An O atom (bonded to 3 In and 1 Zn; 2.73 Å from the defect) at an O vacancy (charge +2; the missing O was bonded to 2 In and 2 Zn; nearest metals Zn at 2.2 Å, In at 2.4 Å, In at 2.4 Å, Ga at 3.0 Å and Zn at 3.5 Å) in amorphous form of InGaZnO4 was studied in LAK on r²SCAN geometries (remark: such values missed their lab check; a learned potential made the glass; includes a lasting rearrangement of the glass), where its nuclear quadrupole coupling constant C_Q of ¹⁷O equals 4.24 MHz.